Simulation summary

optB86b-vdW gives a bilayer of α-In2Se3 (fourfold side up) on α-In2Se3 (fourfold side down) in AbBcA AcBbA stacking (compressed along the stacking direction at 8 GPa, stacking written bottom first, anions in caps) (remark: not checked against measurements; rough, as the gap is nearly or fully closed; a layer's own planes slip at some shifts, so it may keep its form only by symmetry; the stacking is a saddle in r2SCAN+rVV10 once the layers' own planes may shear; sensitive to the choice of valence shells) an energy (enthalpy) relative to AbBcA BaCcB stacking of 697.72 meV per unit cell and an interlayer distance between facing atomic planes of 3.118 angstrom.